Simulation summary

Q: What does PBEsol give for MgSnO3 (magnesium metastannate) in Pnma?
A: The E_f is -2.10 eV atom⁻¹.

Q: What does r2SCAN give for Cd5ZnSSe5 in R3 ((0001)-plane biaxial strain: +0.5%)?
A: The lowest zone-center optical phonon frequency (negative if imaginary) is 37.43 cm⁻¹.

Task: estimate the PBEsol result for Pd4InGaAl4 in C2/m (ε_[001] = -1%, uniaxial).
Answer: lowest zone-center optical phonon frequency (negative if imaginary) 57.69 cm⁻¹

Task: estimate the r2SCAN result for MgCd2ZnO4 in R3m.
Answer: E_f -1.65 eV atom⁻¹